Simulation summary

crystal & case & functional & remark & Arrhenius activation energy of molecular desorption (250 °C) [eV] & log10 of the prefactor of molecular desorption in s⁻¹ (250 °C) & log10 of the rate constant of molecular desorption in s⁻¹ (150 °C) & log10 of the rate constant of molecular desorption in s⁻¹ (250 °C) & log10 of the rate constant of molecular desorption in s⁻¹ (350 °C) \\
\hline
α-cristobalite SiO$_{2}$(101) surface with a single-silanol density of 4.9 nm⁻² & bis(ethylcyclopentadienyl)ruthenium adsorbed on a full inhibitor layer of (dimethylamino)trimethylsilane (bound by SiMe3(NMe2) + H* → SiC3H9* + C2H7N; 2.5 per nm²), less one molecule per cell,, in-plane cell area 1.63 nm² & transition-state theory on r2SCAN+rVV10 & not checked against measurements; with estimated vibrations & 0.74 & 18.2 & 9.4 & 11.1 & 12.3 \\